Computed values

crystal & symmetry & system & functional & atomic volume [Å^3/atom] \\
\hline
Sc$_{5}$Ag$_{4}$Sn & P4/mmm, #123 & - & r2SCAN-L & 20.6 \\
B2 IrAl & Pm-3m & at 4 GPa & MACE-MPA-0 (machine-learned potential) & 13.4 \\